Computed values

crystal  symmetry  system  functional  remark  result
Bi₃SbTe₆  R3̄m, rhombohedral  F-for-Te substitution (F_Te), ordered alloy, Wyckoff position 3a, coordinated by 6 Bi at an average distance of 3.26 Å  DD-RSH-CAM  spin-orbit coupling matters here, and is left out; a charge may not be stable; this method missed its lab check  (−1/+1) charge transition level above the VBM 0.48 eV; (−1/+1) charge transition level below the CBM 0.08 eV
monoclinic ZrO2  P21/c  Si on Zr's site next to interstitial O, charge -1, spin 1/2, about C1 symmetry, nucleus: O with 3 Zr at 2.09 to 2.15 Å, 2.66 Å from the atom with the most spin  HSE06 hybrid DFT  this charge is never the stable one  p-projected spin magnetization within the atom's PAW sphere 0.011 electrons
substitutional silicon on an copper site in a-Cu₅₀Zr₅₀  -  averaged over the different sites  r2SCAN meta-GGA  not checked against measurements; a learned potential made the glass; only 1 site gave a value; sites were chosen for an easy hop of the host's atom  defect-pair binding energy with a neighbouring V_Cu (positive: attractive, negative: repulsive) -0.08 eV; jump barrier into an adjacent copper vacancy 0.14 eV
monoclinic HfO2  P21/c  Nb on Hf's site next to a vacancy of O, charge -3, spin 1, on the O site with 3 Hf at a mean 2.08 Å, about C1 symmetry, nucleus: Hf with 6 O at 2.11 to 2.46 Å and 1 Nb at 2.78 Å, 2.78 Å from the atom with the most spin  r2SCAN on HSE06 geometries  hardly checked against measurements for such a metal; the ground state is unsure; the isotropic part lacks core polarization  isotropic hyperfine coupling constant of ¹⁷⁷Hf 67.8 MHz; ¹⁷⁷Hf dipolar HFC A_dip (A∥ = A_iso + 2A_dip) 4.06 MHz
reaction Pt(CH3)2(cod)(g) + 10 (CH3)2NNH2(g) → Pt(s) + 10 CH3NCH2(g) + 10 HCN(g) + 19 H2(g)  -  cod: 1,5-cyclooctadiene  ωB97M(2) with measured sublimation enthalpies  the same calculation in ωB97M-V missed its lab check  Δ_rH(298 K) 13.36 eV
hexagonal La₂O₃  P3̄m1, trigonal  H–N defect pair (Hᵢ–N_O), charge +1, spin 1/2, on the O site with 6 La at a mean 2.73 Å, about C1 symmetry, nucleus: La with 6 O at 2.30 to 2.78 Å and 1 N at 2.78 Å, 2.78 Å from the atom with the most spin  PBEsol on HSE06 geometries  this charge is never the stable one; another electronic state than HSE06's; the isotropic part lacks core polarization  A_iso(¹³⁹La) -11.8 MHz; axial component T of the ¹³⁹La A-tensor (A∥ = a_iso + 2T) 3.45 MHz
amorphous InZnO_x (In/Zn = 1/5)  -  O atom (neighbours Zn at 1.88 Å (which has 4 O), Zn at 1.94 Å (5 O), Zn at 1.98 Å (4 O), Zn at 2.01 Å (4 O)), defect-free, melt-quenched sample 4, broadened by 1 eV, energy scale aligned to the experimental peak of ZnO  r2SCAN with half a core hole  such values missed their lab check; a learned potential made the glass  O K-edge XANES onset energy at σ = 0.25 Mb 531.87 eV; spectral centroid E_c of the oxygen K-edge absorption in the range 528 to 548 eV 539.18 eV; oxygen K-edge absorption peak energy (1st of 4 peaks) 533.6 eV; energy of the 2nd of 4 peaks in the O K-edge XANES 538.3 eV; hν at O K-edge XAS peak 3 of 4 540.1 eV; location of the 4th of 4 maxima in the O K-edge absorption cross-section 544.9 eV
the reaction Rh(CH2CHCH2)(CO)2* → Rh(CO)2* + CH2CHCH2* on Rh(100)  -  -  rev-vdW-DF2  it probably has a faster way to split  d_TS(Rh-C), breaking bond 3.06 Å; modulus of the imaginary harmonic frequency of the transition structure on a rigid slab 156 cm-1; Bader charge on the adsorbate in the transition state (net) -0.37 e; E_ZPE(TS) − E_ZPE(IS) -0.05 eV
intermediate of the WO₂(OH)-OWO₂OH + F⁻ reaction (W–O cleavage, aqueous, WO₃ cluster model)  -  1 further explicit water, etchant at 1 mol/L, a path on which the metal first binds the new group; at this point: with the bond whole and a new group other than water on the metal  B3LYP-D4/C-PCM  -  W–O_LG distance (LG: leaving group) 1.922 Å; length of the new W-F bond 1.929 Å; bond angle between the newly attached and departing groups 151 degrees
H adatom on Au(100)  -  -  transition-state theory on PBEsol with r2SCAN+rVV10's prefactor  the same calculation in r2SCAN+rVV10 missed its lab check on barriers  single-path hopping rate in the most favourable direction at 25 °C 1.4e+10 s⁻¹; single-path hopping rate in the most favourable direction at 100 °C 5.9e+10 s⁻¹; single-path hopping rate in the most favourable direction at 250 °C 3.2e+11 s⁻¹; single-path hopping rate in the most favourable direction at 400 °C 8.3e+11 s⁻¹
bare Cu(110)  -  ordered monolayer of the thiol C18H38S (R-SH → RS* + ½ H2, R = octadecyl), 3.72 molecules per nm², 1 per cell  optB88-vdW on rev-vdW-DF2 geometries  this kind of calculation missed its lab check; without the metal adatoms that real thiolates bind; such changes were mostly too negative; noisy by about 0.05 eV; a thicker slab binds a little more weakly  change in work function after coating (Δφ) -0.65 eV
tellurium-doped 2H-MoSe₂ (P63/mmc) at a doping level of 3.2×10²⁰ atoms/cm³ (1% Se-site substitution)  -  layered crystal in bulk form, neutral dopant superlattice, r2SCAN+rVV10 cell parameters of the undoped host, SOC excluded  r2SCAN on r2SCAN+rVV10 geometries  not checked against measurements  free-carrier-to-dopant ratio n_free/N_dop (carriers in host bands) 0.00
TiB2  P6/mmm  Be on B's site  r2SCAN meta-GGA  not checked against measurements; may not be converged with the cell's size  solution energy of Be relative to bulk Be and bulk B 1.31 eV
SiH₂CH₃ surface species on C54-TiSi₂(131) with Si and Ti in the outermost layer (axis lengths a < b < c)  -  -  r2SCAN+rVV10//rev-vdW-DF2  the same calculation in rev-vdW-DF2 missed its lab check  formation energy taking CH₄(g), SiH₄(g) and H₂(g) as reference states -1.40 eV
oxygen-doped InSb (F-43m) with a dopant concentration of 2.3×10²⁰ atoms/cm³ (1.56% of the antimony replaced)  -  periodic impurity array (q = 0), undoped r2SCAN+rVV10 latt. params., w/o SOC  r2SCAN meta-GGA  not checked against measurements  relative conduction band velocity at E_F assuming one electron per dopant (doped over undoped, with the dopant-array band-folding correction) 0.96; spectral weight retained by the unfolded CB at the energy that one electron per dopant would fill it to 91 %; relative O weight in conduction-band states at the one-electron-per-dopant filling level 1.4 %; replaced-atom character of the undoped conduction band at the energy corresponding to a filling of one electron per dopant 0.7 %
AlN  -  vacancy–Zr defect pair (Vac_Al–Zr_Al), charge 0, spin 1, about Cs symmetry, nucleus: Al with 4 N at 1.87 to 1.89 Å, 1.87 Å from the atom with the most spin, mean of 2 alike, the higher in isotropic coupling's size of 2 such  HSE06 hybrid DFT  the isotropic part lacks core polarization  ²⁷Al isotropic hyperfine coupling constant -14.9 MHz; ²⁷Al anisotropic hyperfine constant b (A∥ = a + 2b) 0.57 MHz
amorphous In-Ga oxide (In:Ga = 1:5)  -  O atom (bonded to 1 In and 2 Ga; 3.36 Å from the defect) at interstitial H (charge -1; as a hydroxyl; nearest metals Ga at 2.3 Å, Ga at 2.8 Å, Ga at 2.8 Å, Ga at 2.8 Å and Ga at 3.2 Å)  HSE06 on r2SCAN geometries  such values missed their lab check; a learned potential made the glass; the structure isn't a minimum in HSE06; metals trap two of the electrons, and in HSE06 such forms are almost never as stable as charge +1  C_Q (e²qQ/h) of ¹⁷O 4.79 MHz
hydroxylated rutile SnO₂(110) with 4.7 terminal and 4.7 bridging OH per nm²  -  In atom (in CH4InO; bonded to O and C, and to 2 O of the surface) of the adsorbed product of the step O-InMe2* + H2O → O-InMe(OH)* + CH4 (earlier: InMe3 binds at O-H and loses Me as CH4), adsorbate coverage of 0.78 per nm²  r2SCAN on r2SCAN+rVV10 geometries  the product may have lower forms  Bader charge on In in the ground state 1.63 e; atoms-in-molecules (AIM) charge on In with the core vacancy present and its charge counted 2.06 e; Bader electron gain ΔN of the adsorbate in response to core ionization (overestimates the transferred charge) 0.27
InGaZnO₄ with an amorphous structure  -  O atom (bonded to 1 In, 1 Ga and 1 Zn; 3.73 Å from the defect) at interstitial H (charge -1; as H on metal; nearest metals In at 1.8 Å, In at 2.2 Å, Zn at 2.4 Å, Ga at 3.1 Å and Ga at 3.3 Å)  LAK on r2SCAN geometries  such values missed their lab check; a learned potential made the glass; usually not the lowest form at this charge; includes a lasting rearrangement of the glass  C_Q (e²qQ/h) of ¹⁷O -3.07 MHz
adsorbate-free Ta(110) surface  -  ordered monolayer of the amine C10H6F17N (R-NH2 → RNH2*, R = 1H,1H,2H,2H-perfluorodecyl), 3.26 × 10¹⁴ molecules/cm², 1 per cell  optB88-vdW on rev-vdW-DF2 geometries  not checked against measurements  energy of reaction per attached molecule starting from the unfunctionalised substrate and the gas (negative if downhill) -2.14 eV
gas-phase EI fragmentation pathway BCl₂(NC₄H₈) + e⁻ → [BCl₂]⁺ + NC₄H₈ + 2e⁻  -  ligand: pyrrolidino  ωB97M-V//ωB97X-D3(BJ)  not checked against measurements  E_th (thermochemical, 0 K) 12.67 eV
perovskite SrHfO₃ with 2 K on the Sr site and 1 O vacancy in 8 formula units  -  lowest-energy configuration found, zero stress, space group Pm, pseudocubic axes a ≤ b ≤ c, single-domain response at 0 K and constant strain  r2SCAN+rVV10 with PBEsol's Born charges and ε∞  this method missed its lab check  lowest eigenvalue of ε(0) 23.9; intermediate principal value of the static permittivity tensor 24.9; largest principal static dielectric constant 27.2
a-Si₃N₄ with 4.3 NH₂/nm² and 4.3 NH/nm²  -  etch step (*N)2Si(OH)2 + H2O(g) → (*N)Si(OH)3 + *NH (H2O breaking the Si-N back bond, with a neighbouring group of the surface as the proton's relay; once the site has reacted with 1 H2O), Si site with initial bond lengths Si-O 1.63, 1.66 Å and Si-N 1.75, 1.79 Å, breaking the 1.75 Å bond, 1.16 nm² cell  HSE06-D3(BJ)//r2SCAN+rVV10  its edge-sharing tetrahedra may be unusually reactive; one patch of a glass that a learned potential made; one site of one small amorphous model; the product has a lower form; the surface is metastable, as it has a lower form  calculated E_LUMO − E_HOMO of the reacted thin slab (surface states counted, any gas product removed) 5.01 eV; vacuum-aligned highest occupied level of the product slab, free of gaseous products -5.93 eV; slab LUMO energy vs. vacuum after reaction, with any gas-phase product removed -0.92 eV
α-cristobalite SiO2(101) with 4.9 single silanols per nm²  -  band of the bend of CH bonded to two C and Hf (the highest in wavenumber of 4 such; 2 modes per cell) at the reacting site after the step O-H* + Hf(MeCp)2Me(OMe) → O-Hf(MeCp)2Me* + MeOH, 1.6 nm² cell  r2SCAN+rVV10  such values missed their lab check in r2SCAN+rVV10; the product may have lower forms  harmonic vibrational frequency (intensity-weighted average) 1257 cm-1; harmonic wavenumber ν̃ of the deuterated analogue (D instead of H) 1001 cm-1